First-principles data

According to B3LYP-D3(BJ) energies with OrbMol vibrations in transition-state theory, GeMe(tBu)(NMe2)2, 120 °C has a log10 of the selectivity for oxide of 11.8. At the B3LYP-D3(BJ) saddle energies with OrbMol vibrations in transition-state theory level, BMe(CF3)(SMe), 300 °C shows a log10 of the selectivity for oxide of 0.11. At the B3LYP-D3(BJ) saddle energies with OrbMol vibrations in transition-state theory level, GeHMe(CF)(OMe), 250 °C shows a log10 of the selectivity for oxide of 2.61. According to B3LYP-D3(BJ) energies with OrbMol vibrations in transition-state theory, the B(C(F)F)Cl2 molecule at a temperature of 100 °C has a log10 of the selectivity for oxide of -5.53. According to B3LYP-D3(BJ) saddle energies with OrbMol vibrations in transition-state theory, GeH2(OMe)(NH2), 200 °C has a log10 of the selectivity for oxide of 7.10. According to B3LYP-D3(BJ) energies with OrbMol vibrations in transition-state theory, Ge(CF)2Cl2 (T = 130 °C) has a log10 of the selectivity for oxide of -4.20. According to B3LYP-D3(BJ) energies with OrbMol vibrations in transition-state theory, GeHMe2(N1CCCC1), 210 °C has a log10 of the selectivity for oxide of 8.56. According to B3LYP-D3(BJ) energies with OrbMol vibrations in transition-state theory, the B(CC(F)(F)F)Cl2 molecule at a temperature of 100 °C has a log10 of the selectivity for oxide of -5.45. At the B3LYP-D3(BJ) energies with OrbMol vibrations in transition-state theory level, CH3OBCl2 at T = 100 °C shows a log10 of the selectivity for oxide of -7.30. At the B3LYP-D3(BJ) energies with OrbMol vibrations in transition-state theory level, tris(dimethylamino)methylsilane at 150 °C shows a log10 of the selectivity for oxide of 12.4.